Calculated properties

formula	symmetry	method	lowest zone-centre optic mode frequency (negative when imaginary) [1/cm]
γ-InSe	R3m, rhombohedral	r2SCAN+rVV10	40.42